orthorhombic Y2Se3 in Pnma, #62 ((001)-plane biaxial strain: +2%) was studied in rev-vdW-DF2, where its longest Y bond length in the first coordination shell equals 3.025 Å and its strain along the (001) plane normal equals -1.987 %.
Within r²SCAN, orthorhombic BiY3O4Se2 in Amm2, #38 ((010)-plane biaxial strain: +1%) is found to have a longest Y bond length in the first coordination shell of 2.257 Å and a strain along the (010) plane normal of -0.528 %.
orthorhombic Y3GeN3O2 in Fmm2, #42 ((001)-plane biaxial strain: +0.75%) was studied in r²SCAN, where its longest Y bond length in the first coordination shell equals 2.795 Å and its strain along the (001) plane normal equals -0.466 %.
YAl2N3 in Cmc21 (-2% uniaxial strain along [010]) was studied in PBEsol, where its longest Y bond length in the first coordination shell equals 2.400 Å and its mean lateral strain ε_lat equals 0.700 %.
orthorhombic CuFeY in Imma, #74 ((001)-plane biaxial strain: +2%) was studied in PBE, where its longest Y bond length in the first coordination shell equals 3.223 Å and its strain along the (001) plane normal equals -2.128 %.
monoclinic AlY3O6 in Cm, #8 ((001)-plane biaxial strain: +2.4%) was studied in PBEsol, where its longest Y bond length in the first coordination shell equals 2.806 Å and its strain along the (001) plane normal equals -1.637 %.
Within PBEsol, monoclinic ordered YTa0.5Nb0.5O4 in C2, #5 ((010)-plane biaxial strain: -2.4%) is found to have a longest Y bond length in the first coordination shell of 2.439 Å and a strain along the (010) plane normal of 2.016 %.
monoclinic Pd3YN2I2 in Cc, #9 ((001)-plane biaxial strain: -3%) was studied in PBE, where its longest Y bond length in the first coordination shell equals 2.311 Å and its strain along the (001) plane normal equals 2.047 %.
Within PBEsol, orthorhombic GaScYN3 in Imm2, #44 ((001)-plane biaxial strain: -1.5%) is found to have a longest Y bond length in the first coordination shell of 2.378 Å and a strain along the (001) plane normal of 0.909 %.
Within PBEsol, monoclinic Nb2ScYO8 in P2, #3 ((001)-plane biaxial strain: +1.5%) is found to have a longest Y bond length in the first coordination shell of 2.645 Å and a strain along the (001) plane normal of -0.729 %.
Within PBE, tetragonal ZnRhY2 in P4/mmm, #123 ((001)-plane biaxial strain: +3%) (remark: doubtful) is found to have a longest Y bond length in the first coordination shell of 3.611 Å.
orthorhombic Ga2Sc2YN5 in Imm2, #44 was studied in r²SCAN, where its longest Y bond length in the first coordination shell equals 2.398 Å.
monoclinic Sc4Y3N7 in Cm, #8 ((001)-plane biaxial strain: -1%) was studied in r²SCAN, where its longest Y bond length in the first coordination shell equals 2.427 Å and its strain along the (001) plane normal equals 0.475 %.
YSc2In2N5 in Cm (+1% biaxial strain in the (001) plane) was studied in PBEsol, where its longest Y bond length in the first coordination shell equals 2.396 Å and its strain along the (001) plane normal equals -0.739 %.